| Formula | Space group | Case | observed | Functional | Remark | Result |
|---|---|---|---|---|---|---|
| ordered W0.5Mo0.5O2 | Cmmm | - | - | MACE-MPA-0 (machine-learned potential) | doubtful: it relaxed to a cell whose proportions differ from the given one's by over 8% | volume per atom 12.6 Å3/atom |
| GeSe | - | sheet, -0.8% uniaxial strain in its plane, at right angles to a shortest lattice vector | - | PBE | doubtful | reciprocal of the direction-averaged inverse hole effective mass 1.604 mₑ |
| AlAs2B4N3 | Cm | - | - | rev-vdW-DF2 | doubtful | conduction-band effective mass 0.60 mₑ |
| CoMnRh6 | P4/mmm | lattice fixed to that of MnCoPt6 | - | r2SCAN | - | electronic DOS in a window of about ±0.2 eV centered on the Fermi energy 1.179 states/eV per atom; spin polarization near the Fermi level -7.01 %; highest spin moment of any atom 4.008 Bohr magnetons |
| Cu2O4SnZn | P4mm | P = 2 GPa | - | revPBE+D3(BJ) | - | electronic DOS in a window of about ±0.2 eV centered on the Fermi energy 0.266 states/eV per atom |
| rock-salt vanadium(IV) carbide | - | under biaxial strain of +0.8% in the (001) plane | unstrained VC (Fm-3m): density 5.77 g/cm³ (specific gravity) | PBEsol | - | theoretical density 5.864 g/cm3; average distance from each atom to its closest neighbor 2.058 angstrom; min. C–1NN distance 2.058 angstrom; distance from carbon to the furthest atom in its first coordination sphere 2.081 angstrom; lattice strain perpendicular to the (001) planes -0.309 % |
| MgCaO2 | R-3m | - | - | PBE+D3 | - | calculated VBM–CBM gap 4.47 eV |
| ZrHf5C6 | C2/m | on the lattice of ZrTa5C6 | - | r2SCAN | - | electronic DOS in a window of about ±0.4 eV centered on the Fermi energy 0.122 states/eV per atom |
| bismuth sesquioxide (Bi2O3) | Fd-3m | - | - | CHGNet 0.3.0+D3(BJ) (machine-learned potential) | - | frequency of the lowest Γ-point optical mode (negative values denote imaginary frequencies) 57.37 cm^-1 |
| ordered Ge0.5Si0.5O2 | Cmmm | [001]–[010] shear strain: +4.5% | - | PBE | - | static relative permittivity 13.7 |
| WMoO6 | Imma | - | - | HSE06@PBE | - | calculated minimum direct band gap 1.799 eV |
| caesium fluoride (CsF) | - | two-dimensional structure | - | LDA | - | conduction-band effective mass 0.79 mₑ |